compound  symmetry  case  functional  remark  result
AuClS$_2$  C222$_1$, No. 20  +1% uniaxial strain along [100]  TASK  -  hole eff. mass (directional harmonic avg.) 1.458 m_e
InSn$_3$  I$\bar{4}$2d, No. 122  -  GAM  doubtful: the k-mesh, or the interpolation on it, may be too coarse  electronic density of states near the Fermi level (within about 0.2 eV) 0.496 states/eV per atom
Cs2ScI5  P4/mmm  -  PET-OMAD-S (machine-learned potential)  -  elastic stiffness constant C$_{44}$ 1.86 GPa; Hill-averaged Poisson ratio 0.315; polycrystalline P-wave velocity 1.856 km/s; polycrystalline shear wave velocity 0.965 km/s; Debye temperature derived from elastic moduli 88.89 K
AgBC$_4$N$_4$  P$\bar{4}$3m, No. 215  -  PET-OMAD-S (machine-learned potential)  -  polycrystalline P-wave velocity 4.753 km/s; polycrystalline shear wave velocity 1.102 km/s; Debye temperature derived from elastic moduli 141.8 K